Simulation summary

r2SCAN+rVV10//rev-vdW-DF2 predicts that adsorbed CH2NH2 on Al-terminated NiAl(100) (remark: the same calculation in rev-vdW-DF2 missed its lab check) has a formation energy relative to CH4(g), NH3(g) and H2(g) of -0.51 eV.
RPBE//rev-vdW-DF2 gives CH3O adsorbed on Ru(10-15) precovered with 1.2 dmbd per nm² (1.69 nm² cell, dmbd: 2,3-dimethylbutadiene) (remark: the same calculation in rev-vdW-DF2 missed its lab check on clean surfaces) a formation energy relative to CH4(g), H2O(g) and H2(g) of 0.66 eV.
r2SCAN+rVV10//rev-vdW-DF2 gives SiH3SiH2SiH2 adsorbed on Si-terminated NbSi2(10-12) precovered with 6.5 Br per nm² (periodic surface cell of 1.53 square nanometres) (remark: the same calculation in rev-vdW-DF2 missed its lab check on clean surfaces; the surface itself rearranges; an adsorbed state may be short-lived) an E_f (vs. SiH4(g), H2(g)) of -0.27 eV and a weakening of adsorption relative to the clean surface (positive if weaker) of 1.48 eV.
RPBE//rev-vdW-DF2 gives one more H atom on RhAl(110) with Al/Rh termination and 7.9 H per nm² already adsorbed (periodic surface cell of 1.01 square nanometres) (remark: the same calculation in rev-vdW-DF2 missed its lab check on clean surfaces) an E_form (ref. H2(g)) of 0.10 eV and a weakening of adsorption relative to the clean surface (positive if weaker) of 0.47 eV.